Simulation summary

rhombohedral Sn$_{4}$TeBr$_{6}$ (R3, no. 146) | G0W0@r²SCAN (with r²SCAN's spin-orbit coupling added) | theoretical smallest direct gap from G0W0 with spin-orbit coupling: 2.70 eV | theoretical energy of the minimum direct gap above E$_{g}$ in G₀W₀ with SO coupling: 0.03 eV
rhombohedral Sc$_{4}$O$_{4}$(OH)$_{2}$S (R-3m, no. 166) | G0W0@r²SCAN | theoretical smallest direct gap from G0W0 with spin-orbit coupling: 4.70 eV | theoretical energy of the minimum direct gap above E$_{g}$ in G₀W₀ with SO coupling: 0.51 eV
rhombohedral SrLaO(OH)Se (R-3m, no. 166) | G0W0@r²SCAN (with r²SCAN's spin-orbit coupling added) | theoretical smallest direct gap from G0W0 with spin-orbit coupling: 3.77 eV | theoretical energy of the minimum direct gap above E$_{g}$ in G₀W₀ with SO coupling: 0.00 eV
trigonal Ag$_{2}$MgTe$_{2}$ (P-3m1, no. 164) | G0W0@r²SCAN (with r²SCAN's spin-orbit coupling added) | theoretical smallest direct gap from G0W0 with spin-orbit coupling: 1.37 eV | theoretical energy of the minimum direct gap above E$_{g}$ in G₀W₀ with SO coupling: 0.00 eV
La2OS2 (R-3m) | G0W0@r²SCAN (with r²SCAN's spin-orbit coupling added) | theoretical smallest direct gap from G0W0 with spin-orbit coupling: 4.37 eV | theoretical energy of the minimum direct gap above E$_{g}$ in G₀W₀ with SO coupling: 0.00 eV
rhombohedral ordered Mg$_{0.8}$Zn$_{0.2}$Se (R3m, no. 160) | G0W0@r²SCAN (with r²SCAN's spin-orbit coupling added) | theoretical smallest direct gap from G0W0 with spin-orbit coupling: 3.52 eV | theoretical energy of the minimum direct gap above E$_{g}$ in G₀W₀ with SO coupling: 0.00 eV
monoclinic Sr$_{3}$MgCdSb$_{2}$Te$_{2}$ (P2/m, no. 10) | G0W0@r²SCAN (with r²SCAN's spin-orbit coupling added) | theoretical smallest direct gap from G0W0 with spin-orbit coupling: 1.75 eV | theoretical energy of the minimum direct gap above E$_{g}$ in G₀W₀ with SO coupling: 0.17 eV